Calculated properties

| Crystal | Space group | Theory | Drude plasma energy ħΩ_p [eV] | √⟨v_F²⟩ [×10⁵ m/s] | Product of resistivity and mean free path [×10⁻¹⁶ Ω m²] | ωp,min [eV] | Maximum plasma frequency [eV] | ρλ product along the best axis [×10⁻¹⁶ Ω m²] |
|---|---|---|---|---|---|---|---|---|
| Zr3Co2Ge4 | C2/m | DFT (r2SCAN) | 1.59 | 2.61 | 55.4 | 1.47 | 1.71 | 48.0 |
| Mg1 Ni14 W1 | P4/mmm, tetragonal | DFT (r2SCAN) | 2.92 | 2.02 | 16.3 | 2.24 | 3.21 | 14.2 |
| Ca3RhGa3 | C2/m | DFT (r2SCAN) | 2.83 | 3.47 | 23.0 | 1.87 | 3.69 | 14.5 |
| Ca1 In1 Ir1 Sn1 | Amm2, orthorhombic | DFT (r2SCAN) | 4.25 | 6.20 | 17.5 | 3.32 | 4.96 | 13.0 |